{"formula": "rutile TiO2 with 1 Zn for Ti and 2 Sb for Ti in 8 formula units", "case": "lowest arrangement found, stress-free, space group Imm2, the ideal rutile cell's axes a ≤ b", "xc": "PBEsol on r2SCAN+rVV10 geometries", "remark": "not checked against measurements", "mean Born effective charge Z*_aa of Zn [e]": 2.58, "bb component of the Born effective charge tensor averaged over Zn sites [e]": 2.58, "site-averaged BEC of Zn along c [e]": 2.96, "mean Born effective charge Z*_aa of O [e]": -2.61, "bb component of the Born effective charge tensor averaged over O sites [e]": -2.61, "site-averaged BEC of O along c [e]": -2.90}
{"formula": "perovskite SrTiO3 with 1 Sr replaced by Zn in a supercell of 4 formula units", "case": "stress-free, space group Pm, pseudocubic axes a ≤ b ≤ c", "xc": "PBEsol on r2SCAN+rVV10 geometries", "remark": "not checked against measurements", "mean Born effective charge Z*_aa of Zn [e]": 2.48, "bb component of the Born effective charge tensor averaged over Zn sites [e]": 2.44, "site-averaged BEC of Zn along c [e]": 2.33, "mean Born effective charge Z*_aa of Sr [e]": 2.42, "bb component of the Born effective charge tensor averaged over Sr sites [e]": 2.49, "site-averaged BEC of Sr along c [e]": 2.68}